MnFe2Pt4Ni5 [P4mm] by r2SCAN+rVV10 → density of states within about 0.4 eV of the Fermi level 0.557 states/eV per atom, spin polarisation near the Fermi level -40.45 %, largest spin moment on one atom 3.791 μB